First-principles data

Formula & Theory & Remark & Result \\
\hline
GaP(110)/Ge(110) & r²SCAN+rVV10 & - & work of separation 2.23 J/m²; shortest distance across 2.37 Å; interface dipole 0.01 eV \\
tetragonal YSi₂(001)/TiRe(100) & r²SCAN+rVV10 & - & work of separation 5.28 J/m²; shortest distance across 2.40 Å; contact potential -0.17 eV \\
TiAl(101) on Ti-ended Ti2SnC(0001) (211 MAX structure) & r²SCAN+rVV10 & - & work of separation 4.00 J/m²; work of adhesion (at most twice the metal's surface energy) 4.00 J/m²; contact angle 17 degrees; spacing 2.43 Å \\
ZrSiO₄(110)/Ca₄As₂O(001) & r²SCAN+rVV10 & - & work of separation 0.61 J/m²; shortest distance across 2.29 Å; interface dipole 0.49 eV \\
BaMg₂P₂(0001)/Ba₃Nb₂O₈(0001) & r²SCAN+rVV10 & - & work of separation 0.99 J/m²; shortest distance across 2.05 Å; interface dipole 3.13 eV \\
Al₂TiO₅(011)/AgInS₂(110) & r²SCAN+rVV10 & - & work of separation 0.47 J/m²; shortest distance across 2.18 Å; interface dipole -0.51 eV \\
Ti₂AlN(0001)/Cu₃TaS₄(110) & r²SCAN+rVV10 & this method failed a lab check: work of separation & work of separation 3.05 J/m² \\
Cr₃C(010)/tetragonal BaTiO₃(110) & r²SCAN+rVV10 & this method failed a lab check: work of separation & work of separation 2.60 J/m² \\
Pm-3m ThTe(100) on P2/c InNbO4(110) & r²SCAN+rVV10 & this method failed a lab check: work of separation & work of separation 3.84 J/m² \\
Ag(001) on Ti2N(111) (anti-rutile structure) & r²SCAN+rVV10 & - & work of separation 2.26 J/m²; work of adhesion (at most twice the metal's surface energy) 2.26 J/m²; contact angle 42 degrees; spacing 2.19 Å \\
Ag(001) on top of TiSi(110) & r²SCAN+rVV10 & - & work of separation 2.00 J/m²; work of adhesion (at most twice the metal's surface energy) 2.00 J/m²; contact angle 57 degrees; spacing 1.84 Å \\
TaSb₂(10-1)/SrIn₂O₄(100) & r²SCAN+rVV10 & this method failed a lab check: work of separation & work of separation 1.16 J/m² \\